Compound  Case  Method  Remark  Result
the aqueous equilibrium [Ru(HO2)(H2O)5]²⁺ + HO2⁻ ⇌ [Ru(HO2)2(H2O)4]⁺ + H2O  ligand, in any protonation state: peroxide  ωB97M-V/SMD//B3LYP-D4 with no outer waters  this method missed its lab check; the method's mean absolute error on like measurements is 8.1 log units  log10 of the stability constant at 25 °C 21.9; standard Gibbs free energy of reaction at 25 °C -124.9 kJ/mol
[Ga(C$_{2}$O$_{4}$)(H$_{2}$O)$_{4}$]⁺(aq) + C$_{2}$O$_{4}$²⁻(aq) ⇌ [Ga(C$_{2}$O$_{4}$)$_{2}$(H$_{2}$O)$_{2}$]⁻(aq) + 2 H$_{2}$O  ligand, in any protonation state: oxalate  r²SCAN-D4/SMD//B3LYP-D4 with 12 explicit outer waters  the same calculation in ωB97M-V/SMD missed its lab check; the method's mean absolute error on like measurements is 1.9 log units  log10 of the stability constant at 25 °C 4.8